First-principles data

Formula & Space group & System & Theory & Remark & Wavenumber of the lowest-lying optical phonon at the Brillouin zone centre (negative if imaginary) [cm-1] \\
\hline
Ga4N3As & P3m1 & -1.5% uniaxial strain along [1-100] & r²SCAN & - & 57.53 \\
VSi & No. 62 & - & GGA-PBEsol & - & 191.9 \\
ZnFeSb & No. 129 & with the lattice vectors of CuFeSb & r²SCAN & - & 81.89 \\
ordered Ta$_{0.5}$Nb$_{0.5}$Bi & No. 25 & (010) plane strained biaxially by -2% & GGA-PBEsol & doubtful: it relaxed to a cell whose proportions differ from the given one's by over 8% & 40.18 \\